C₃H₆N₄O₅ (#14) by r²SCAN+rVV10 shifted to the HSE06 gap => E_onset (direct absorption, α = 1/μm) 5.20 eV, calculated offset of the absorption onset above the band gap 0.03 eV, E_onset (direct absorption, α = 10/μm) 5.29 eV, α at 589 nm (direct transitions only) 0.00 per μm, maximum theoretical PV efficiency for a 0.5-micrometer-thick absorber (direct absorption only) 0.0 %
Ag1 Li2 O4 P1 (#121) by r²SCAN shifted to the HSE06 gap => E_onset (direct absorption, α = 1/μm) 5.17 eV, calculated offset of the absorption onset above the band gap 1.22 eV, E_onset (direct absorption, α = 10/μm) 6.65 eV, α at 589 nm (direct transitions only) 0.00 per μm, maximum theoretical PV efficiency for a 0.5-micrometer-thick absorber (direct absorption only) 0.0 %
As1 I6 Mg1 Rb1 (#149) by r²SCAN+rVV10 shifted to the HSE06 gap => E_onset (direct absorption, α = 1/μm) 3.25 eV, calculated offset of the absorption onset above the band gap 0.03 eV, E_onset (direct absorption, α = 10/μm) 3.29 eV, α at 589 nm (direct transitions only) 0.00 per μm, maximum theoretical PV efficiency for a 0.5-micrometer-thick absorber (direct absorption only) 2.5 %
As1 K1 P2 S6 (#4) by r²SCAN+rVV10 shifted to the HSE06 gap => E_onset (direct absorption, α = 1/μm) 3.23 eV, calculated offset of the absorption onset above the band gap 0.06 eV, E_onset (direct absorption, α = 10/μm) 3.63 eV, α at 589 nm (direct transitions only) 0.00 per μm, maximum theoretical PV efficiency for a 0.5-micrometer-thick absorber (direct absorption only) 2.5 %
RaBAsO5 (P3121) by r²SCAN shifted to the HSE06 gap => E_onset (direct absorption, α = 1/μm) 6.36 eV, calculated offset of the absorption onset above the band gap 0.66 eV, E_onset (direct absorption, α = 10/μm) 7.16 eV, α at 589 nm (direct transitions only) 0.00 per μm, maximum theoretical PV efficiency for a 0.5-micrometer-thick absorber (direct absorption only) 0.0 %
Ge1 O5 Sc1 Y1 (#15) by r²SCAN shifted to the HSE06 gap => E_onset (direct absorption, α = 1/μm) 5.56 eV, calculated offset of the absorption onset above the band gap 0.21 eV, E_onset (direct absorption, α = 10/μm) 6.46 eV, α at 589 nm (direct transitions only) 0.00 per μm, maximum theoretical PV efficiency for a 0.5-micrometer-thick absorber (direct absorption only) 0.0 %
Cl6 Li1 Na1 Pa1 (#163) by r²SCAN+rVV10 shifted to the HSE06 gap => E_onset (direct absorption, α = 1/μm) 3.47 eV, calculated offset of the absorption onset above the band gap 0.04 eV, E_onset (direct absorption, α = 10/μm) 6.67 eV, α at 589 nm (direct transitions only) 0.00 per μm, maximum theoretical PV efficiency for a 0.5-micrometer-thick absorber (direct absorption only) 0.3 %
Br3 Cl1 I4 Rb8 (#166) by r²SCAN+rVV10 shifted to the HSE06 gap => E_onset (direct absorption, α = 1/μm) 4.92 eV, calculated offset of the absorption onset above the band gap 0.06 eV, E_onset (direct absorption, α = 10/μm) 6.00 eV, α at 589 nm (direct transitions only) 0.00 per μm, maximum theoretical PV efficiency for a 0.5-micrometer-thick absorber (direct absorption only) 0.0 %
C₁₂H₁₁CuIN₃S₂ (#2) by r²SCAN+rVV10 shifted to the HSE06 gap => E_onset (direct absorption, α = 1/μm) 2.79 eV, calculated offset of the absorption onset above the band gap 0.02 eV, E_onset (direct absorption, α = 10/μm) 3.52 eV, α at 589 nm (direct transitions only) 0.00 per μm, maximum theoretical PV efficiency for a 0.5-micrometer-thick absorber (direct absorption only) 6.6 %
LiInCl2 (Ima2) by r²SCAN+rVV10 shifted to the HSE06 gap => E_onset (direct absorption, α = 1/μm) 2.76 eV, calculated offset of the absorption onset above the band gap 0.07 eV, E_onset (direct absorption, α = 10/μm) 2.95 eV, α at 589 nm (direct transitions only) 0.00 per μm, maximum theoretical PV efficiency for a 0.5-micrometer-thick absorber (direct absorption only) 7.5 %
Li1 Nb3 O8 (#14) by r²SCAN shifted to the HSE06 gap => E_onset (direct absorption, α = 1/μm) 4.76 eV, calculated offset of the absorption onset above the band gap 0.12 eV, E_onset (direct absorption, α = 10/μm) 4.88 eV, α at 589 nm (direct transitions only) 0.00 per μm, maximum theoretical PV efficiency for a 0.5-micrometer-thick absorber (direct absorption only) 0.0 %
KTl2Sc3F12 (R-3m) by r²SCAN shifted to the HSE06 gap + SOC => E_onset (direct absorption, α = 1/μm) 6.72 eV, calculated offset of the absorption onset above the band gap 0.18 eV, E_onset (direct absorption, α = 10/μm) 6.79 eV, α at 589 nm (direct transitions only) 0.00 per μm, maximum theoretical PV efficiency for a 0.5-micrometer-thick absorber (direct absorption only) 0.0 %
Cs3RbV2O7 (C2/m) by r²SCAN shifted to the HSE06 gap => E_onset (direct absorption, α = 1/μm) 5.19 eV, calculated offset of the absorption onset above the band gap 0.10 eV, E_onset (direct absorption, α = 10/μm) 5.28 eV, α at 589 nm (direct transitions only) 0.00 per μm, maximum theoretical PV efficiency for a 0.5-micrometer-thick absorber (direct absorption only) 0.0 %
Cs4 F12 Mg3 Sr1 (#166) by r²SCAN shifted to the HSE06 gap => E_onset (direct absorption, α = 1/μm) 9.12 eV, calculated offset of the absorption onset above the band gap 0.16 eV, E_onset (direct absorption, α = 10/μm) 9.99 eV, α at 589 nm (direct transitions only) 0.00 per μm, maximum theoretical PV efficiency for a 0.5-micrometer-thick absorber (direct absorption only) 0.0 %
C₁₅H₂₁BrO (#4) by r²SCAN+rVV10 shifted to the HSE06 gap => E_onset (direct absorption, α = 1/μm) 5.57 eV, calculated offset of the absorption onset above the band gap 0.08 eV, E_onset (direct absorption, α = 10/μm) 6.03 eV, α at 589 nm (direct transitions only) 0.00 per μm, maximum theoretical PV efficiency for a 0.5-micrometer-thick absorber (direct absorption only) 0.0 %
Ag1 Cl6 K1 Th1 (#163) by r²SCAN+rVV10 shifted to the HSE06 gap => E_onset (direct absorption, α = 1/μm) 5.33 eV, calculated offset of the absorption onset above the band gap 0.03 eV, E_onset (direct absorption, α = 10/μm) 5.51 eV, α at 589 nm (direct transitions only) 0.00 per μm, maximum theoretical PV efficiency for a 0.5-micrometer-thick absorber (direct absorption only) 0.0 %
H2 Na1 P1 Se2 (#12) by r²SCAN+rVV10 shifted to the HSE06 gap => E_onset (direct absorption, α = 1/μm) 3.43 eV, calculated offset of the absorption onset above the band gap 0.35 eV, E_onset (direct absorption, α = 10/μm) 4.00 eV, α at 589 nm (direct transitions only) 0.00 per μm, maximum theoretical PV efficiency for a 0.5-micrometer-thick absorber (direct absorption only) 1.9 %
Cl4 Na1 Pu1 (#123) by r²SCAN+rVV10 shifted to the HSE06 gap => E_onset (direct absorption, α = 1/μm) 3.32 eV, calculated offset of the absorption onset above the band gap 0.23 eV, E_onset (direct absorption, α = 10/μm) 5.76 eV, α at 589 nm (direct transitions only) 0.00 per μm, maximum theoretical PV efficiency for a 0.5-micrometer-thick absorber (direct absorption only) 1.3 %
C₂H₅K₂NO₅S₂ (#14) by r²SCAN+rVV10 shifted to the HSE06 gap => E_onset (direct absorption, α = 1/μm) 5.73 eV, calculated offset of the absorption onset above the band gap 0.14 eV, E_onset (direct absorption, α = 10/μm) 5.90 eV, α at 589 nm (direct transitions only) 0.00 per μm, maximum theoretical PV efficiency for a 0.5-micrometer-thick absorber (direct absorption only) 0.0 %
KAg2IrCl6 (R-3) by r²SCAN+rVV10 shifted to the HSE06 gap => E_onset (direct absorption, α = 1/μm) 3.76 eV, calculated offset of the absorption onset above the band gap 0.08 eV, E_onset (direct absorption, α = 10/μm) 5.37 eV, α at 589 nm (direct transitions only) 0.00 per μm, maximum theoretical PV efficiency for a 0.5-micrometer-thick absorber (direct absorption only) 0.4 %
O3 Sb1 Tl1 (#182) by r²SCAN+rVV10 shifted to the HSE06 gap => E_onset (direct absorption, α = 1/μm) 3.50 eV, calculated offset of the absorption onset above the band gap 0.27 eV, E_onset (direct absorption, α = 10/μm) 3.78 eV, α at 589 nm (direct transitions only) 0.00 per μm, maximum theoretical PV efficiency for a 0.5-micrometer-thick absorber (direct absorption only) 1.2 %
Mn1 Rb2 Se2 (#72) by r²SCAN+rVV10 shifted to the HSE06 gap => E_onset (direct absorption, α = 1/μm) 3.33 eV, calculated offset of the absorption onset above the band gap 0.20 eV, E_onset (direct absorption, α = 10/μm) 3.80 eV, α at 589 nm (direct transitions only) 0.00 per μm, maximum theoretical PV efficiency for a 0.5-micrometer-thick absorber (direct absorption only) 1.9 %
pakhomovskyite (Co₃(PO₄)₂·8H₂O) by r²SCAN+U+rVV10 shifted to the HSE06 gap => E_onset (direct absorption, α = 1/μm) 4.92 eV, calculated offset of the absorption onset above the band gap 0.68 eV, E_onset (direct absorption, α = 10/μm) 7.10 eV, α at 589 nm (direct transitions only) 0.00 per μm, maximum theoretical PV efficiency for a 0.5-micrometer-thick absorber (direct absorption only) 0.0 %
O6 Pa1 Rb2 Ta1 (#99) by r²SCAN shifted to the HSE06 gap => E_onset (direct absorption, α = 1/μm) 5.19 eV, calculated offset of the absorption onset above the band gap 0.35 eV, E_onset (direct absorption, α = 10/μm) 5.35 eV, α at 589 nm (direct transitions only) 0.00 per μm, maximum theoretical PV efficiency for a 0.5-micrometer-thick absorber (direct absorption only) 0.0 %
Fr1 O2 Tb1 (#194) by r²SCAN shifted to the HSE06 gap (remark: 4f levels left out) => E_onset (direct absorption, α = 1/μm) 4.28 eV, calculated offset of the absorption onset above the band gap 0.33 eV, E_onset (direct absorption, α = 10/μm) 5.33 eV, α at 589 nm (direct transitions only) 0.00 per μm, maximum theoretical PV efficiency for a 0.5-micrometer-thick absorber (direct absorption only) 0.0 %
ordered RaSe₀.₅S₀.₅ (#166) by r²SCAN+rVV10 shifted to the HSE06 gap => E_onset (direct absorption, α = 1/μm) 3.19 eV, calculated offset of the absorption onset above the band gap 0.07 eV, E_onset (direct absorption, α = 10/μm) 3.62 eV, α at 589 nm (direct transitions only) 0.00 per μm, maximum theoretical PV efficiency for a 0.5-micrometer-thick absorber (direct absorption only) 2.8 %
C₈H₂₀Cl₃NPd (#71) by r²SCAN+rVV10 shifted to the HSE06 gap => E_onset (direct absorption, α = 1/μm) 3.72 eV, calculated offset of the absorption onset above the band gap 0.37 eV, E_onset (direct absorption, α = 10/μm) 4.31 eV, α at 589 nm (direct transitions only) 0.00 per μm, maximum theoretical PV efficiency for a 0.5-micrometer-thick absorber (direct absorption only) 0.4 %
Ba3Y2UO9 (P-3m1) by r²SCAN shifted to the HSE06 gap => E_onset (direct absorption, α = 1/μm) 4.58 eV, calculated offset of the absorption onset above the band gap 0.94 eV, E_onset (direct absorption, α = 10/μm) 4.87 eV, α at 589 nm (direct transitions only) 0.00 per μm, maximum theoretical PV efficiency for a 0.5-micrometer-thick absorber (direct absorption only) 0.1 %
AcCmZr₂O₇ (#74) by r²SCAN shifted to the HSE06 gap => E_onset (direct absorption, α = 1/μm) 5.15 eV, calculated offset of the absorption onset above the band gap 0.41 eV, E_onset (direct absorption, α = 10/μm) 6.11 eV, α at 589 nm (direct transitions only) 0.00 per μm, maximum theoretical PV efficiency for a 0.5-micrometer-thick absorber (direct absorption only) 0.0 %
Ag1 Ca2 Cu1 F8 (#2) by r²SCAN shifted to the HSE06 gap => E_onset (direct absorption, α = 1/μm) 3.46 eV, calculated offset of the absorption onset above the band gap 0.37 eV, E_onset (direct absorption, α = 10/μm) 5.29 eV, α at 589 nm (direct transitions only) 0.00 per μm, maximum theoretical PV efficiency for a 0.5-micrometer-thick absorber (direct absorption only) 0.9 %
O5 Se1 Ti1 (#15) by r²SCAN shifted to the HSE06 gap => E_onset (direct absorption, α = 1/μm) 4.43 eV, calculated offset of the absorption onset above the band gap 0.07 eV, E_onset (direct absorption, α = 10/μm) 4.64 eV, α at 589 nm (direct transitions only) 0.00 per μm, maximum theoretical PV efficiency for a 0.5-micrometer-thick absorber (direct absorption only) 0.0 %
orthorhombic BeSiN₂ by r²SCAN shifted to the HSE06 gap => E_onset (direct absorption, α = 1/μm) 7.46 eV, calculated offset of the absorption onset above the band gap 0.96 eV, E_onset (direct absorption, α = 10/μm) 7.84 eV, α at 589 nm (direct transitions only) 0.00 per μm, maximum theoretical PV efficiency for a 0.5-micrometer-thick absorber (direct absorption only) 0.0 %